When the reaction C5HF6O2* + H2 → Hhfac + H* at a full inhibitor layer of hexafluoroacetylacetone (enol) (bound by Hhfac + OH* → C5HO2F6* + H2O; 2.7 per nm²) on amorphous Al2O3 film surface with an areal OH density of 7.2/nm² (A = 1.11 nm² per cell) is calculated with r2SCAN+rVV10 (remark: one patch of a glass that a learned potential made; the slab has a lower form), the Bader charge of the reacting Al atom at the transition state is 2.56 e and the Bader charge of the reacting O atom at the transition state is -1.17 e. When the etch step *NH + HF(g) → F (on 1 Al) + *NH-H (HF splitting its H-F bond) on F/H-terminated AlN(10-10) (one F per surface Al, one H per surface N) (simulation cell of 0.93 nm²) is calculated with r2SCAN+rVV10 (remark: charges from the smooth valence density), the Bader charge of the reacting Al atom at the transition state is 2.47 e, the Bader charge of the reacting N atom at the transition state is -1.99 e, the Bader charge of the reacting F atom at the transition state is -0.81 e and the Bader charge of the reacting H atom at the transition state is 0.59 e.